Task: estimate the PBE0-D3(BJ)/SMD//B3LYP-D4 result for the aqueous cleavage of the Si-O bond of Si((CH2)3NH2)(OH)2-OSiH3 (a cluster model of a low-k film or a silane's monolayer) by HF with H3O⁺ (3 extra explicit H2O, [preassociated etchant] = 1 M, associative mechanism) (remark: this method missed its lab check).
Answer: Gibbs energy barrier at 25 °C (largest rise from the reactants or any minimum reached first) 47.9 kJ/mol and log10 of the Eyring rate per bond in s⁻¹ (25 °C, 1 mol/L of preassociated etchant) 4.4

Q: What does PBEsol on r2SCAN+rVV10 geometries give for a free-standing rutile (P42/mnm) SnO₂(001) slab with 5 cation layers (adsorbate-free) (remark: not checked against measurements)?
A: The surface energy (mean of both faces) is 2.05 J/m2, the energy relative to the bulk rutile (P42/mnm) phase is 1155.4 meV per cation and the magnitude of the difference between its faces' vacuum levels is 0.00 eV.

Q: What does ωB97M-V//r2SCAN+rVV10 give for acetic acid adsorbed on Si(100)-(2×1), with one H on each dimer atom (molecular adsorbate, areal density 0.85 nm⁻²) (remark: not checked against measurements; at best metastable, as a reacted form is lower in r2SCAN+rVV10)?
A: The adsorption energy (negative if bound) is -0.44 eV.

Task: estimate the PBE0-D3(BJ) on r2SCAN+rVV10 geometries result for the reaction Al-O + H2O → Al-OH + H-O of one molecule with one Al-O bond in Zr₂Al₂O₇ with an amorphous structure (one representative site: d(Al–O) = 1.81 Å, attacked Al neighbors 5 O, leaving O neighbors 1 Al + 2 Zr, ∠Al–O–X = 112°, 133° from this bond) (remark: the same calculation in r2SCAN+rVV10 missed its lab check on reaction energies; a learned potential made the glass; other bonds change too; the search is unsure in glasses with a metal; the attacked bond doesn't fully break).
Answer: reaction energy (from the free gas and the empty glass, negative if favourable) 0.69 eV

Task: estimate the r2SCAN result for Sn-doped polar orthorhombic HfO₂ (Pca2₁) with Sn on 3.12% of cation sites (0 GPa, Hf₃₁SnO₆₄ quasirandom supercell, single configuration, single domain, 1-axis on the long axis, 3-axis on the polarization vector as defined from cubic fluorite) (remark: not checked against measurements).
Answer: elastic constant C11 368 GPa, elastic constant C22 414 GPa, elastic constant C33 406 GPa, elastic constant C23 130 GPa, elastic constant C13 101 GPa and elastic constant C12 140 GPa

Q: What does HSE06 on r2SCAN geometries give for an O atom (neighbours Ga at 1.84 Å (which has 4 O), Ga at 1.89 Å (4 O), In at 2.31 Å (4 O); 3.07 Å from the defect) at an O vacancy (charge +1; the missing O was bonded to 2 In, 1 Ga and 1 Zn; nearest metals Ga at 1.9 Å, Zn at 2.4 Å, In at 2.7 Å, In at 2.8 Å and Zn at 3.4 Å) in low-density a-InGaZnO₄ (ρ = 4.75 g/cm³) (remark: not checked against measurements; a learned potential made the glass; this form is never the stable one in HSE06)?
A: The isotropic ¹⁷O hyperfine coupling is -64.0 MHz, the principal ¹⁷O hyperfine value (smallest in size) is -48.6 MHz, the principal ¹⁷O hyperfine value (middle in size) is -48.9 MHz and the principal ¹⁷O hyperfine value (largest in size) is -94.5 MHz.

Task: estimate the r2SCAN-D4//ωB97X-D3(BJ) result for the gas-phase dissociation TiCl3(NEt2) → TiCl2(NEt2) + Cl (remark: not checked against measurements).
Answer: bond dissociation energy at 0 K 4.43 eV

Task: estimate the transition-state theory on ωB97M-V//r2SCAN+rVV10 result for the reaction O-H* + O-SiH2Cl* → (O)2SiH2* + HCl (later ligand exchange; following O-H* + SiH2Cl2 → O-SiH2Cl* + HCl; the grafted Si is bonded to one O of the surface) on OH-terminated α-Al₂O₃(0001) with a bridging-OH coverage of 15.3 per nm² (in-plane supercell area 1.37 nm²) (remark: r2SCAN+rVV10 missed its lab check on barriers; the products lie above the transition state).
Answer: log10 of the rate constant of crossing the barrier in s⁻¹ (100 °C) 5.5, log10 of the rate constant of crossing the barrier in s⁻¹ (200 °C) 6.9, log10 of the rate constant of crossing the barrier in s⁻¹ (300 °C) 7.8 and log10 of the rate constant of crossing the barrier in s⁻¹ (400 °C) 8.5

Q: What does PBEsol + defect scattering theory give for the point defect Rh_Si in TiSi₂ (titanium disilicide) [Fddd] (lattice parameters ordered a < b < c) (remark: not checked against measurements)?
A: The residual resistivity in the dilute limit (averaged over directions) is 37.8 μΩ cm per at.%.

Q: What does B3LYP-D4/C-PCM give for the second transition state in the aqueous cleavage of the Si-H bond of Si(SiH3)2(OH)-H (a cluster model of silicon) by HF2⁻ (3 further explicit waters, etchant at 1 mol/L, associative path; at this point: Si-H breaks and H transfer)?
A: The Si-H distance (bond to the leaving group) is 1.760 Å and the magnitude of the imaginary frequency is 379 cm-1.

Q: What does harmonic transition-state theory on RPBE//rev-vdW-DF2 give for the reaction CCHC(O)CCHC* → CCHC(C)O* + CHC* on Mo(110)?
A: The log10 of the forward rate constant in s⁻¹ (200 °C) is 5.9, the log10 of the forward rate constant in s⁻¹ (300 °C) is 7.2, the log10 of the forward rate constant in s⁻¹ (400 °C) is 8.1 and the log10 of the backward rate constant in s⁻¹ (300 °C, per site at unit coverages) is 1.6.

Task: estimate the rev-vdW-DF2 result for *CH₃CH₂CH₂CH₃ → *CH₃CH₂CH₂CH₂ + *H on RuAl(100) (Al-terminated) (remark: not checked against measurements).
Answer: reaction energy (each species adsorbed separately) 0.10 eV